Computed values

Task: estimate the HISS + transition-state theory with r²SCAN prefactors result for an interstitial N2 molecule in 3:2:1 amorphous In-Ga-Zn oxide (ratio In:Ga:Zn) (mean over sites beside voids) (remark: a learned potential made the glass; not checked against measurements; a lower hop is often missed; one hop doesn't show how mobile it is).
Answer: log10 of the lowest-barrier hop's rate per second (charge 0, N2 moves to another place, at 100 °C) -10.2, log10 of the lowest-barrier hop's rate per second (charge 0, N2 moves to another place, at 250 °C) -3.8 and log10 of the lowest-barrier hop's rate per second (charge 0, N2 moves to another place, at 400 °C) -0.3

Task: estimate the r²SCAN + transition-state theory result for single hydrogen atom at an oxygen vacancy site in amorphous In-Hf-Zn oxide, cation ratio In:Hf:Zn = 3:1:2 (mean value over the sites) (remark: a learned potential made the glass; not checked against measurements).
Answer: log10 of the lowest-barrier hop's rate per second (charge +1, H moves among the metals, at 100 °C) -2.5, log10 of the lowest-barrier hop's rate per second (charge +1, H moves among the metals, at 250 °C) 2.0 and log10 of the lowest-barrier hop's rate per second (charge +1, H moves among the metals, at 400 °C) 4.5

Task: estimate the HSE06 (relaxed in HSE06) + transition-state theory with r²SCAN prefactors result for an O vacancy holding two H in amorphous In-Ga-Zn oxide (In:Ga:Zn = 3:1:2) (mean over sites) (remark: a learned potential made the glass; not checked against measurements; in r2SCAN it would probably ionise first at some sites; a larger cell would probably lower r2SCAN's barrier at some sites).
Answer: log10 of the lowest-barrier hop's rate per second (charge 0, from two H on metals to one H on metal and a hydroxyl, at 100 °C) -2.0 and log10 of the lowest-barrier hop's rate per second (charge 0, from two H on metals to one H on metal and a hydroxyl, at 250 °C) 2.2